Calculated properties

Ge/AlP0.75Sb0.25 on GaAs(110) | HSE06 + spin-orbit coupling (remark: this method failed a lab check: barrier for electrons) | conduction band discontinuity ΔE_c (positive if higher in AlP0.75Sb0.25) -0.216 eV
ThTe(110)/InGaZnO4(11-20) interface | r2SCAN+rVV10 with HSE06 band edges (remark: this method failed a lab check: a barrier's change between two metals on one substrate) | Schottky barrier height for electrons -0.20 eV | Schottky barrier height for holes 3.19 eV
V2H on ZnO(10-10) | r²SCAN | interface energy -0.07 J m⁻²
YGe(010)/Xe(110) stack | r2SCAN+rVV10 (remark: this method failed a lab check: work of separation) | interfacial work of separation 0.20 J m⁻²
HgxCd1−xS (x = 0.25)/MgS1−xTex (x = 0.4375) heterojunction grown on ZnTe(110) | HSE06 + spin-orbit coupling | conduction band discontinuity ΔE_c (positive if higher in MgS0.5625Te0.4375) 1.678 eV | valence band discontinuity ΔE_v (positive if higher in Hg0.25Cd0.75S) -0.255 eV | theoretical energy gap of Hg0.25Cd0.75S 1.308 eV | theoretical energy gap of MgS0.5625Te0.4375 2.731 eV
film of Mo(110) on CaZrO3(001) | r2SCAN+rVV10 with HSE06 band edges | Schottky barrier height for electrons 1.37 eV
Mo(111)–arsenene monolayer interface | r2SCAN+rVV10 (remark: the sheet didn't stay whole) | unrelaxed W_sep 5.287 J m⁻² | interlayer distance 1.324 Å | work function Φ of the contact 4.102 eV | E_vac(with sheet) − E_vac(without sheet) 0.513 eV
F-43m CuI(100) on F-43m InAs(100), fit 3 | HSE (remark: not checked against measurements) | valence band discontinuity ΔE_v (positive if higher in CuI) 0.45 eV | conduction band discontinuity ΔE_c (positive if higher in CuI) 2.71 eV
Pm-3m KMgH3(110) on Fd-3m ZnGa2O4(110) | r2SCAN+rVV10 | interfacial work of separation 2.10 J m⁻² | minimum distance across the interface d_min 1.64 Å | interface dipole potential step ΔV -2.07 eV
film of Ga(010) on baddeleyite-structured ZrO2(−111) | r2SCAN+rVV10 with HSE06 band edges | Schottky barrier height for electrons 1.47 eV
HfGa3 on AlN(000-1) | r2SCAN with HSE06 band edges (remark: this method failed its lab check) | Schottky barrier height for electrons 2.26 eV | Schottky barrier height for holes 3.35 eV
Ti5Si3 deposited on Si(111), with C segregated at the interface | r²SCAN | interface energy 0.40 J m⁻²
film of Ti(0001) on C49-structured TiSi2(001) | r2SCAN+rVV10 | interfacial distance 1.90 Å
Pm-3n V3Sn(110) on I-42d CuAlSe2(101) | r2SCAN+rVV10 (remark: this method failed a lab check: work of separation) | interfacial work of separation 3.06 J m⁻²
Cu3Au(110)/InGaSb2(100) [zincblende (110)] stack | r2SCAN+rVV10 | minimum distance across the interface d_min 2.48 Å | interface dipole potential step ΔV 0.14 eV
LiTl(110)/RhF3(01-12) stack | r2SCAN+rVV10 (remark: this method failed a lab check: work of separation) | interfacial work of separation 2.64 J m⁻²
MgGeAs2(100)/monoclinic Al2O3(100) | r2SCAN+rVV10 with HSE06 band edges | valence band discontinuity ΔE_v (positive if higher in MgGeAs2) 3.48 eV | conduction band discontinuity ΔE_c (positive if higher in MgGeAs2) -1.64 eV
Al(110)/SrAl4O7(001) interface | r2SCAN+rVV10 with HSE06 band edges (remark: this method failed a lab check: a barrier's change between two metals on one substrate) | Schottky barrier height for electrons 1.61 eV | Schottky barrier height for holes 3.99 eV
MgNb2O6(100)/MoSe2(0001) stack | r2SCAN+rVV10 | interfacial work of separation 0.46 J m⁻² | minimum distance across the interface d_min 2.69 Å | interface dipole potential step ΔV -0.10 eV
Ca2AsI(10-14)/AlO2H(100) stack | r2SCAN+rVV10 | interfacial work of separation 0.76 J m⁻² | minimum distance across the interface d_min 2.32 Å | interface dipole potential step ΔV 0.57 eV
NbIr deposited on diamond(100) | r2SCAN with HSE06 band edges (remark: this method failed its lab check) | Schottky barrier height for electrons 4.04 eV | Schottky barrier height for holes 1.26 eV
amorphous Si1O0.44N1.04 on InGaAs2 | r²SCAN (remark: a learned potential made the glass; this method failed its lab check) | density of the insulating layer 2.609 g/cm3 | ion-clamped dielectric constant of the insulator 3.225
R3m InSe(0001) on Fd-3m C(110) | r2SCAN+rVV10 | minimum distance across the interface d_min 3.16 Å
N in place of Si at the interface of NiSi2(001) on Si(001), 0.84×10¹⁴ per cm² | r²SCAN (remark: another sort of site lies lower; a nearly equal site gives another shift; an idealized interface; this method failed its lab check) | E(impurity at interface) − E(impurity in bulk Si) -0.58 eV | segregation energy E_seg from the NiSi2 interior -1.18 eV | ΔΦ_Bn (doped − undoped) 0.07 eV